DFT results

La2Cu3Si5 in Ibam | DFT-r2SCAN | per-atom electron population of the occupied Si(3p) states: 2.9 | centre of gravity of the occupied Si 3p states with respect to the Fermi energy: -3.92 eV
Sc₃Co₂Al in P4/mmm, no. 123 | DFT-r2SCAN | magnetization M: 0.0 μ_B/atom
GdHoAg₂O₄ in P-3m1, no. 164 | DFT-r2SCAN (remark: 4f levels left out) | distance to the convex hull: 7 meV per atom | crystallographic density D_x: 7.48 g/cc | total magnetic moment without the Ho 4f contribution: 0.00 μB per formula unit
LiNi₃Ge in Cmcm, no. 63 | DFT-r2SCAN | mean Bader charge on lithium atoms: 0.83 e | mean Bader charge on nickel atoms: -0.23 e | mean Bader charge on germanium atoms: -0.15 e
LaMgIn₆ in P4/mmm, no. 123 | DFT-r2SCAN | ħω_p: 5.81 eV | rms Fermi velocity ⟨v_F²⟩^(1/2): 7.67 ×10⁵ m/s | bulk resistivity × electron mean free path: 11.8 ×10⁻¹⁶ Ω m² | minimum plasma frequency: 5.81 eV | maximum plasma frequency: 5.82 eV | best-axis ρλ: 11.8 ×10⁻¹⁶ Ω m²
VNi₄Ir in C2/m, no. 12 | DFT-r2SCAN | log-log slope of magnetic moment versus volume: 10.4 | hydrostatic bulk modulus: 244 GPa
La2Ni3Ru in R-3m | DFT-r2SCAN | stiffness coefficient c11: 157 GPa | stiffness coefficient c12: 109 GPa | stiffness coefficient c13: 99.1 GPa | stiffness coefficient c33: 167 GPa | stiffness coefficient c44: 29.4 GPa | stiffness coefficient c14: 9.5 GPa
La₈Ir₃AsTe₄ in R-3m, no. 166 | r²SCAN+rVV10 | La 5d PDOS at E_F (states/eV/La atom): 0.76 | La 4f PDOS at E_F (states/eV/La atom): 0.071 | Ir 5d PDOS at E_F (states/eV/Ir atom): 0.090 | As 4s PDOS at E_F (states/eV/As atom): 0.003 | As 4p PDOS at E_F (states/eV/As atom): 0.17 | Te 5s PDOS at E_F (states/eV/Te atom): 0.010
Na₅PuO₄ in C2/m, no. 12 | r²SCAN shifted to the HSE06 gap | calculated blueshift of the absorption onset from the bandgap: 0.40 eV | photon energy at which the direct absorption coefficient reaches 10 μm⁻¹: 0.83 eV | coefficient of direct absorption for 589 nm light: 18 per μm | ideal solar cell efficiency for a 0.5 μm thick absorber with direct absorption only: 4.9 %
Ba₂CaAg in P4mm, no. 99 | DFT-r2SCAN | calcium electric field gradient (V_zz): 1.41 ×10²¹ V/m² | EFG asymmetry (Ca): 0.00 | Ca quadrupolar coupling constant C_Q (absolute value): 1.39 MHz | frequency of the uppermost Ca NQR line: 0.297 MHz | silver electric field gradient (V_zz): 0.56 ×10²¹ V/m² | EFG asymmetry (Ag): 0.00
LaMgInTe₃ in Cmcm, no. 63 | r²SCAN+rVV10 | calculated band gap: 1.5 eV
CaPdZn₃ in Cmcm, no. 63 | DFT-r2SCAN | Bader volume averaged over Ca sites: 14.4 Å3 | Bader volume averaged over Pd sites: 24.4 Å3 | Bader volume averaged over Zn sites: 18.2 Å3